Calculated properties

When a vacancy–magnesium defect pair (v_{O}–Mg_{Hf}) in orthorhombic HfO2 (Pca2_1) (S = 1/2 center of charge -1 and roughly C1 symmetry, on the O site coordinated by 3 Hf at 2.10 Å on average) is calculated with DD-PBE0 on HSE06 geometries (remark: the electron may be partly the host's own), the net spin magnetization summed over all Hf sites is 0.50 electrons, the net spin magnetization summed over all Mg sites is 0.13 electrons and the net spin magnetization summed over all O sites is 0.38 electrons.

We ran HSE06 on Ti on Hf's site next to a vacancy of O in HfSiO4 (I41/amd) (charge -2, spin 1, about Cs symmetry) and found that its net spin magnetization summed over all Hf sites is 0.08 electrons, its net spin magnetization summed over all O sites is 0.21 electrons, its net spin magnetization summed over all Si sites is 0.06 electrons and its net spin magnetization summed over all Ti sites is 1.65 electrons.